Computed values

Pd2Pt8Ge in C2/m by r2SCAN => quadrupole coupling size (Ge) 18.4 MHz, highest NQR line (Ge) 2.87 MHz
NaUZrSe4 in Imma by r2SCAN+rVV10 => quadrupole coupling size (Zr) 10.8 MHz, highest NQR line (Zr) 2.91 MHz
La2Ga3Ge in P-6m2 by r2SCAN => quadrupole coupling size (Ge) 35.3 MHz, highest NQR line (Ge) 5.89 MHz
Hf3Ga2Al2 in Immm by r2SCAN => quadrupole coupling size (Al) 4.95 MHz, highest NQR line (Al) 1.45 MHz